First-principles data

1. Y<sub>5</sub>P<sub>4</sub>S, (100) surface slab, about 9 Å thick ({310} on the underlying cubic axes), with In for the outermost Y: DFT (PBEsol) (remark: doubtful) work function 4.43 eV
2. CoNi (11-20) (P-6m2, No. 187), 3.7 Å film: BEEF-vdW work function 4.76 eV
3. MgRuGa (Amm2), (100) surface, 6.3 Å film: hybrid DFT (HSE06) work function 4.33 eV
4. SrMgAgAl<sub>2</sub> (010) (Imm2, No. 44), 9.0 Å film: r²SCAN+D3(BJ)-ATM work function 3.32 eV
5. HfFe<sub>4</sub>Ge<sub>6</sub> (001) (I-42m, No. 121), 4.3 Å film: DFT (PBEsol) work function 4.38 eV
6. Pt<sub>6</sub>Ga<sub>8</sub>Si (0001) (R-3, No. 148), 10.5 Å film: r²SCAN+SOC work function 4.25 eV
7. Ti3In, (001) film, about 10 Å thick ({10-10} on the underlying hexagonal axes), with Tl for the outermost In: MS1 work function 4.07 eV
8. TiAgAl2 (P4mm), (110) surface, 8.4 Å film: DFT (r2SCAN) work function 4.10 eV
9. MoRh<sub>2</sub>Zn (110) (P4/mmm, No. 123), 5.9 Å film: TM work function 4.72 eV
10. Zr5Mo (P4/mmm), (110) surface, 9.3 Å film: DFT (r2SCAN) work function 4.01 eV
11. Zr<sub>2</sub>TaFe, (110) surface slab, about 9 Å thick, with Mn for the outermost Fe: hybrid DFT (HSE06) work function 4.10 eV
12. Y<sub>6</sub>MoSb<sub>2</sub> (10-10) (P-62m, No. 189), 21.0 Å film: DFT (PBEsol) work function 3.04 eV
13. CoIn<sub>2</sub>, (101) surface slab, about 8 Å thick, with Ir for the outermost Co: DFT (PBEsol) work function 4.35 eV
14. Ir2Ni (Pnma), (001) surface, 3.9 Å film: DFT (r2SCAN) work function 4.59 eV
15. SrCo<sub>4</sub>Ge<sub>6</sub>, (001) surface slab, about 8 Å thick (on the ordered crystal's own axes), with Sn for the outermost Ge: DFT (PBEsol) work function 4.62 eV
16. Sc<sub>2</sub>Si<sub>3</sub> (100) (Fdd2, No. 43), 9.0 Å film: DFT (PBEsol) work function 3.60 eV
17. Ti<sub>2</sub>Sn (001) (Pnma, No. 62), 8.6 Å film: DFT (r2SCAN) work function 3.46 eV
18. CrRu2 (C2/m), (100) surface, 13.9 Å film: HSEsol work function 4.47 eV
19. Sr<sub>2</sub>IrZn (11-20) (R3m, No. 160), 19.5 Å film: HLE17 work function 3.08 eV
20. PdCuSn (001) (I4/mmm, No. 139), 20.3 Å film: r²SCAN+SOC work function 4.53 eV
21. Mg<sub>3</sub>ScNi<sub>4</sub> (110) (P4/mmm, No. 123), 8.7 Å film: r²SCAN+rVV10 work function 3.99 eV
22. inverse Heusler Fe<sub>2</sub>CoSi (110), 5.9 Å film: DFT (PBEsol) work function 4.91 eV
23. CrZrCN (11-20) (R3m, No. 160), 4.7 Å film: DFT (PBEsol) (remark: not the ground state) work function 3.60 eV
24. TaNb<sub>2</sub> (001) (I4/mmm, No. 139), 19.7 Å film: MS-PBEl work function 3.52 eV
25. CaY<sub>2</sub>O<sub>2</sub> (100) (I4/mmm, No. 139), 7.8 Å film: DFT (LDA) work function 2.77 eV
26. W<sub>2</sub>Ga<sub>2</sub>Al<sub>7</sub>, (010) surface slab, about 12 Å thick (on the ordered crystal's own axes), with In for the outermost Ga: hybrid DFT (HSE06) work function 4.37 eV
27. PuMn<sub>2</sub>Si<sub>2</sub> (100) (I4/mmm, No. 139), 5.7 Å film: PBEsol+SOC work function 3.75 eV
28. CdCl2, neutral Cd vacancy in a sheet, 36-atom cell: WC work function 7.95 eV
29. Hf<sub>3</sub>Pt<sub>2</sub>PdZnIn<sub>2</sub> (010) (Amm2, No. 38), 12.9 Å film: hybrid DFT (HSE06) work function 4.28 eV
30. nickel dioxide (NiO<sub>2</sub>), Cl incorporated on the O sublattice in a sheet, 1 in 24: DFT (PBEsol) (remark: doubtful) work function 6.69 eV
31. IrPdCuGa (110) (F-43m, No. 216), 4.2 Å film: DFT (PBEsol) work function 5.03 eV
32. RhSn<sub>4</sub> (110) (I4<sub>1</sub>/acd, No. 142), 8.9 Å film: hybrid DFT (HSE06) work function 4.31 eV